When Al3In2N5 in Immm (on the lattice of Sc3In2N5) is calculated with HSE03, the theoretical band gap is 1.5 eV.
When RbInI4O12 in C2, no. 5 is calculated with DFT-HSE06, the theoretical band gap is 4.5 eV.
When Ba2MnCrO6 in Fm-3m, no. 225 (at 10 GPa) is calculated with DFT-PBEsol, the theoretical band gap is 0.0 eV.
When Mg3Hg2Zn3S8 in P3m1, no. 156 (on the lattice of Cd3Hg2Zn3S8) is calculated with DFT-HSE06, the theoretical band gap is 1.9 eV.
We ran HSE06+D3 on C14H4S12 in P-1, no. 2 (+2% uniaxial strain along [010]) and found that its theoretical band gap is 2.1 eV.
We ran HSEsol on Pt2Ag3 in I4/mmm and found that its theoretical band gap is 0.0 eV.
When C16Co3CrNO14 in P21/m, no. 11 (at 2 GPa) is calculated with DFT-HSE06, the theoretical band gap is 2.9 eV.
We ran QSGW on Pb2SnTiO6 in P4/mmm, no. 123 and found that its theoretical band gap is 3.7 eV.